Simulation summary

According to DFT-PBE, ZrHfTi2O8 (P-1) has a maximum first-shell bond length around titanium of 2.040 Å.
According to PBE+D3(BJ), TiReS2Se2 (Pm) (+2% biaxial strain in the (001) plane) has a maximum first-shell bond length around titanium of 2.562 Å and an out-of-plane strain normal to (001) of -1.492 %.